rev-vdW-DF2 gives Al(Me-amd)(CH3)2 adsorbed on Ru(0001) (Me-amd: N,N'-dimethylacetamidinate) (remark: this method missed its lab check on binding energies; a bond is so stretched that an adsorbate may be little more than its pieces; some starts fell apart, so it may be short-lived) a harmonic free energy of adsorption at 10 Pa (200 °C) of -0.98 eV, a harmonic free energy of adsorption at 10 Pa (300 °C) of -0.62 eV and a harmonic free energy of adsorption at 10 Pa (400 °C) of -0.26 eV.
scalar-relativistic PBE0 gives a neutral K atom interacting with a neutral Se atom in vacuum (lowest electronic state found, head-on collision, vs. center-of-mass energy) (remark: not checked against measurements) a distance of closest approach (at 1000 eV) of 0.531 Å and a distance of closest approach (at 3000 eV) of 0.3601 Å.
r²SCAN gives Ga at an interstitial site in diamond-cubic germanium (at the global minimum of its migration energy profile) (remark: this method missed its lab check) an isotropic principal value of the elastic dipole (positive if it expands the crystal) (charge +1, Fermi level at the valence band top) of 10.1 eV.
transition-state theory on optB88-vdW//r2SCAN+rVV10 predicts that triethylaluminium adsorbed on methylated amorphous SiO2 (a model of SiOCH), with 2.8 Si-CH3 and 1.4 OH per nm² (1.45 nm² cell) (remark: not checked against measurements; one patch of a glass that a learned potential made; the slab may have a lower form) has a Arrhenius activation energy of molecular desorption (250 °C) of 1.10 eV, a log10 of the rate constant of molecular desorption in s⁻¹ (150 °C) of 6.1, a log10 of the rate constant of molecular desorption in s⁻¹ (250 °C) of 8.6, a log10 of the rate constant of molecular desorption in s⁻¹ (350 °C) of 10.3 and a log10 of the rate constant of molecular desorption in s⁻¹ (450 °C) of 11.5.